yttrium rhodium silicide Y₂RhSi₃ in P6₃/mmc, hafnium substituting for yttrium (next to 12 Si), sublattice concentration 1/8 | PBEsol | DOS within ~0.4 eV of E_F: 0.300 states/eV per atom